Simulation summary

As-site Te (site 1 of 4) in ordered InAs₀.₅Sb₀.₅ [P4mm] (1/8 substitution) was studied in PBE, where its unit-cell parameter a equals 5.896 angstrom, its lattice parameter c equals 12.78 angstrom, its mean shortest interatomic distance from the doping site equals 2.644 angstrom and its change in average atomic volume equals 2.512 %.

D019 MoCo₃ [P6₃/mmc] was studied in PBE, where its unit-cell parameter a equals 5.103 angstrom, its lattice parameter c equals 4.084 angstrom, its theoretical density equals 9.835 g/cm^3, its average nearest-neighbor distance equals 2.497 angstrom and its smallest interatomic separation equals 2.483 angstrom. As measured, it has a = 5.12, c = 4.11 Å (D0_19).

the V-Co-Ag compound VCoAg [Imm2] was studied in PBE (remark: doubtful), where its unit-cell parameter a equals 2.966 angstrom, its lattice constant b equals 3.117 angstrom, its lattice parameter c equals 9.050 angstrom, its theoretical density equals 8.641 g/cm^3, its average nearest-neighbor distance equals 2.504 angstrom and its smallest interatomic separation equals 2.381 angstrom.

Within PBE, B substituting for Si (site 2 of 2) in HfZrSi2O8 [I-4m2] (1 in 8) is found to have a unit-cell parameter a of 6.637 angstrom, a lattice parameter c of 5.965 angstrom, a ⟨d⟩ from the doped site to its 4 NNs of 1.496 angstrom and a change in average atomic volume of -1.212 %.

As substituting for Ge (next to 3 Ge and 1 Si) in Ge2Si [P3m1] (under +4.5% of biaxial strain in the (0001) plane ({111} on the underlying cubic axes), 2.78% As) was studied in PBEsol, where its unit-cell parameter a equals 4.138 angstrom, its lattice parameter c equals 9.500 angstrom, its ⟨d⟩ from the doped site to its 4 NNs equals 2.532 angstrom and its change in average atomic volume equals -0.166 %.

Within r²SCAN, Mo-site Ag in Nb-W-Mo compound NbWMo [P3m1] (16.7% Ag-doped) is found to have a unit-cell parameter a of 4.535 angstrom, a lattice parameter c of 2.781 angstrom, a ⟨d⟩ from the doped site to its 8 NNs of 2.825 angstrom and a change in average atomic volume of 0.559 %.

Within PBE, O-site N (3-fold site) in Mg₂C₂O₃Se₃ [C2] (1/9 substitution) is found to have a unit-cell parameter a of 8.131 angstrom, a lattice constant b of 8.599 angstrom, a lattice parameter c of 5.923 angstrom, a mean shortest interatomic distance from the doping site of 1.253 angstrom and a change in average atomic volume of 0.643 %.

Within LDA, Zr-site Sn in ordered Hf₀.₄Zr₀.₂Ti₀.₄N [R3m] (1/4 substitution) is found to have a unit-cell parameter a of 3.097 angstrom, a lattice parameter c of 37.96 angstrom, a ⟨d⟩ from the doped site to its 6 NNs of 2.251 angstrom and a change in average atomic volume of 0.826 %.